Computed values

rhombohedral LaAlO3 (R-3c), Hf on Al's site next to interstitial H, charge 0, C1 symmetry / RPBE at r²SCAN's lattice / hydrogen–hafnium bond distance in the defect center: 1.897 Å